Ti5C2N3 (R-3m, no. 166) (-1% biaxial strain in the (0001) plane) was studied in DFT-PBEsol, where its lattice constant a equals 2.968 Å, its lattice constant c equals 36.95 Å, its density equals 5.397 g/cm³, its mean distance to the nearest neighbour equals 2.098 Å, its shortest distance from Ti to its first shell of neighbours equals 2.091 Å and its longest distance from Ti to its first shell of neighbours equals 2.134 Å.

Measurements on SiC (P3m1) find a = 3.073, c = 47.75 Å (α, 19-layer). Measurements on SiC (α (6H), P63mc) find a density of 3.2 g/cm³. 19H-silicon carbide was studied in DFT-PBEsol, where its lattice constant a equals 3.080 Å, its lattice constant c equals 47.87 Å, its density equals 3.216 g/cm³, its mean distance to the nearest neighbour equals 1.886 Å, its shortest distance from C to its first shell of neighbours equals 1.885 Å and its longest distance from C to its first shell of neighbours equals 1.895 Å.

Measurements on CoAl (Pm-3m) find a = 2.86 Å (CsCl type) and a density of 6.04 g/cm³. B2 cobalt aluminide (Pm-3m, no. 221) was studied in DFT-r2SCAN, where its lattice constant a equals 2.821 Å, its density equals 6.354 g/cm³, its mean distance to the nearest neighbour equals 2.443 Å, its shortest distance from Co to its first shell of neighbours equals 2.443 Å and its longest distance from Co to its first shell of neighbours equals 2.443 Å.

Within DFT-PBEsol, CoNi4Si10 (Immm, no. 71) (-1% biaxial strain in the (010) plane) is found to have a lattice constant a of 3.759 Å, a lattice constant b of 5.421 Å, a lattice constant c of 18.77 Å, a density of 4.989 g/cm³, a mean distance to the nearest neighbour of 2.300 Å and a shortest distance from Si to its first shell of neighbours of 2.287 Å.

Within DFT-PBEsol, ordered Sn0.5Ge0.5Se (R-3m, no. 166) (+0.5% biaxial strain in the (0001) plane) is found to have a lattice constant a of 4.078 Å, a lattice constant c of 19.89 Å, a density of 6.075 g/cm³, a mean distance to the nearest neighbour of 2.846 Å, a shortest distance from Sn to its first shell of neighbours of 2.950 Å and a longest distance from Sn to its first shell of neighbours of 2.950 Å.

Within DFT-PBEsol, WMoN2 (P-6m2) (+2.4% biaxial strain in the (0001) plane) is found to have a lattice constant a of 2.900 Å, a lattice constant c of 22.43 Å, a density of 12.52 g/cm³, a mean distance to the nearest neighbour of 2.174 Å, a shortest distance from N to its first shell of neighbours of 2.165 Å and a longest distance from N to its first shell of neighbours of 2.202 Å.

MgZn5O6 (Cm, no. 8) (+2.4% biaxial strain in the (001) plane) was studied in DFT-PBE, where its lattice constant a equals 17.47 Å, its lattice constant b equals 3.373 Å, its lattice constant c equals 5.156 Å, its density equals 4.888 g/cm³, its mean distance to the nearest neighbour equals 2.017 Å and its shortest distance from Zn to its first shell of neighbours equals 2.021 Å.

Within DFT-PBE, Ag2Cu3InSn2 (Pm, no. 6) (-1% uniaxial strain along [010]) is found to have a lattice constant a of 5.205 Å, a lattice constant b of 4.352 Å, a lattice constant c of 6.745 Å, a density of 8.401 g/cm³, a mean distance to the nearest neighbour of 2.701 Å and a shortest distance from Sn to its first shell of neighbours of 2.726 Å.

Within DFT-PBEsol, Nb4AlTe8 (F-43m, no. 216) (+1.5% biaxial strain in the (111) plane) is found to have a lattice constant a of 11.12 Å, a density of 6.851 g/cm³, a mean distance to the nearest neighbour of 2.680 Å, a shortest distance from Te to its first shell of neighbours of 2.635 Å, a longest distance from Te to its first shell of neighbours of 2.994 Å and a strain normal to the (111) plane of -1.398 %.

Ge2Ga2O5 (P-3m1) was studied in rev-vdW-DF2, where its lattice constant a equals 3.104 Å, its lattice constant c equals 12.82 Å, its density equals 5.660 g/cm³ and its mean distance to the nearest neighbour equals 2.133 Å.

AlGaCO (R3m, no. 160) (at 20 GPa) was studied in DFT-PBEsol, where its lattice constant a equals 3.166 Å, its lattice constant c equals 14.60 Å, its density equals 4.902 g/cm³, its mean distance to the nearest neighbour equals 1.876 Å, its shortest distance from C to its first shell of neighbours equals 1.866 Å and its longest distance from C to its first shell of neighbours equals 1.869 Å.

Within DFT-PBE, Ti3C2 (R3m, no. 160) (+3% biaxial strain in the (0001) plane) is found to have a lattice constant a of 3.185 Å, a lattice constant c of 21.71 Å, a density of 4.377 g/cm³, a mean distance to the nearest neighbour of 2.127 Å, a shortest distance from Ti to its first shell of neighbours of 2.085 Å and a longest distance from Ti to its first shell of neighbours of 2.254 Å.

NbW2CN2 (P-6m2, no. 187) was studied in DFT-PBEsol, where its lattice constant a equals 2.899 Å, its lattice constant c equals 8.510 Å, its density equals 13.42 g/cm³ and its mean distance to the nearest neighbour equals 2.186 Å.

Within DFT-PBEsol, HfTiVN3 (I4mm, no. 107) (+0.5% biaxial strain in the (001) plane) is found to have a lattice constant a of 3.047 Å, a lattice constant c of 12.88 Å, a density of 8.866 g/cm³, a mean distance to the nearest neighbour of 2.053 Å, a shortest distance from Ti to its first shell of neighbours of 1.992 Å and a longest distance from Ti to its first shell of neighbours of 2.281 Å.

CoRhAl2 (P4/mmm, no. 123) (at 12 GPa) was studied in DFT-PBEsol, where its lattice constant a equals 2.858 Å, its lattice constant c equals 5.681 Å, its density equals 7.725 g/cm³, its mean distance to the nearest neighbour equals 2.448 Å and its mean distance from the Co site to its 8 nearest neighbours equals 2.425 Å.

Within DFT-PBEsol, W2GeSi3 (Cmmm) is found to have a lattice constant a of 6.459 Å, a lattice constant b of 15.81 Å, a lattice constant c of 3.229 Å, a density of 10.57 g/cm³, a mean distance to the nearest neighbour of 2.612 Å and a shortest distance from W to its first shell of neighbours of 2.608 Å.